TiGeSi [F222], neutral Ti vacancy (next to 6 Ge and 4 Si), 36-atom cell / PBEsol / mean outward shift of the defect site's first shell of neighbours -0.049 Å / largest shift of a host atom 0.119 Å
KNaSb2O6 [R3], neutral Sb vacancy (site 1 of 2), 30-atom cell / PBE / mean outward shift of the defect site's first shell of neighbours 0.232 Å / largest shift of a host atom 0.674 Å
monoclinic Hf2Ti5IrSi8 [Pm], neutral Ti vacancy (site 3 of 5), supercell size: 32 atoms / PBEsol / mean outward shift of the defect site's first shell of neighbours -0.118 Å / largest shift of a host atom 0.233 Å
hexagonal Sr2TlAsI2 [P-6m2], neutral As antisite on the Tl site, +0.75% biaxial strain in the (0001) plane of the ordered structure, 24-atom supercell / PBE / mean outward shift of the defect site's first shell of neighbours 0.131 Å / largest shift of a host atom 0.134 Å
orthorhombic FeAsCl [Pmn21], neutral Cl vacancy, supercell size: 24 atoms / PBEsol / mean outward shift of the defect site's first shell of neighbours 0.087 Å / largest shift of a host atom 0.141 Å
Mn3Ge [P63/mmc], neutral Mn vacancy, 24-atom cell / PBEsol / mean outward shift of the defect site's first shell of neighbours -0.015 Å / largest shift of a host atom 0.072 Å
orthorhombic Ta5Si3 (pentatantalum trisilicide) [Fmmm], neutral Si vacancy (10-fold site), supercell size: 32 atoms / LDA / mean outward shift of the defect site's first shell of neighbours -0.018 Å / largest shift of a host atom 0.058 Å
trigonal GaAlN2 [P3m1], neutral N vacancy (next to 1 Al and 3 Ga), supercell size: 36 atoms / PBE / mean outward shift of the defect site's first shell of neighbours -0.062 Å / largest shift of a host atom 0.103 Å
monoclinic PtPdSi2 [P21/m], neutral Pd vacancy, supercell size: 32 atoms / PBE / mean outward shift of the defect site's first shell of neighbours -0.101 Å / largest shift of a host atom 0.259 Å
orthorhombic Ta2WMoC4 [Amm2], neutral Ta vacancy (site 1 of 2), supercell size: 24 atoms / r2SCAN / mean outward shift of the defect site's first shell of neighbours 0.125 Å / largest shift of a host atom 0.172 Å
trigonal WNbSe2Te2 [P3m1], neutral Nb vacancy, supercell size: 24 atoms / PBE+D3(BJ) / mean outward shift of the defect site's first shell of neighbours -0.008 Å / largest shift of a host atom 0.160 Å
cubic Hf4Ni4PbSi3 [P-43m], neutral Pb antisite on the Ni site, supercell size: 24 atoms / PBEsol / mean outward shift of the defect site's first shell of neighbours 0.278 Å / largest shift of a host atom 0.560 Å
HgCdS2 [Cm], neutral S vacancy (site 1 of 6), 36-atom cell / PBE / mean outward shift of the defect site's first shell of neighbours -0.093 Å / largest shift of a host atom 0.751 Å
rhombohedral Li4PtPdGa2 [R3m], neutral Ga antisite on the Pt site, supercell size: 32 atoms / PBE / mean outward shift of the defect site's first shell of neighbours 0.031 Å / largest shift of a host atom 0.075 Å
η-Hf3N2, neutral N vacancy, supercell size: 35 atoms / r2SCAN / mean outward shift of the defect site's first shell of neighbours 0.039 Å / largest shift of a host atom 0.045 Å
Mo2SSe3 [Imm2], neutral Mo vacancy (next to 2 S and 4 Se), 24-atom cell / r2SCAN+D3(BJ) / mean outward shift of the defect site's first shell of neighbours -0.048 Å / largest shift of a host atom 0.165 Å
cubic Fe3Ag [Pm-3m], neutral Fe antisite on the Ag site, supercell size: 32 atoms / PBEsol / mean outward shift of the defect site's first shell of neighbours -0.050 Å / largest shift of a host atom 0.050 Å
orthorhombic LaAlRu [Imma], neutral Al antisite on the Ru site, +2.25% biaxial strain in the (001) plane of the ordered structure, 24-atom supercell / PBE / mean outward shift of the defect site's first shell of neighbours 0.073 Å / largest shift of a host atom 0.261 Å
B2 MgLu [Pm-3m], neutral Mg vacancy, supercell size: 32 atoms / r2SCAN / mean outward shift of the defect site's first shell of neighbours -0.060 Å / largest shift of a host atom 0.072 Å
tetragonal SnGeO2 [P4/nmm], neutral Ge vacancy, supercell size: 32 atoms / rVV10 / mean outward shift of the defect site's first shell of neighbours 0.239 Å / largest shift of a host atom 0.245 Å
monoclinic zirconia, neutral Zr vacancy, supercell size: 24 atoms / PBE / mean outward shift of the defect site's first shell of neighbours 0.185 Å / largest shift of a host atom 0.360 Å
trigonal Al2Cu [P-3m1], neutral Al antisite on the Cu site, supercell size: 27 atoms / PBEsol / mean outward shift of the defect site's first shell of neighbours 0.013 Å / largest shift of a host atom 0.110 Å
Pt2S2SeTe [P3m1], neutral S-on-Pt antisite (next to 3 S and 3 Se), 24-atom cell / rev-vdW-DF2 / mean outward shift of the defect site's first shell of neighbours 0.131 Å / largest shift of a host atom 0.176 Å
orthorhombic NbW2MoS8 [Pmm2], neutral W vacancy (site 2 of 2), supercell size: 24 atoms / r2SCAN+D3(BJ) / mean outward shift of the defect site's first shell of neighbours 0.045 Å / largest shift of a host atom 0.099 Å